{"formula": "Zn5Sr", "sg": "P6/mmm", "xc": "DFT-r2SCAN", "density of electronic states g(E) within roughly 0.2 eV on either side of the Fermi level [states/eV per atom]": 0.352}
{"formula": "calcite-type zinc carbonate", "case": "external pressure of 2.5 GPa", "xc": "DFT-PBEsol", "VRH shear modulus G [GPa]": 58.62, "modulus of elasticity (Hill average) [GPa]": 154.8, "C11 [GPa]": 278.0, "C12 [GPa]": 127.1, "C13 [GPa]": 93.56}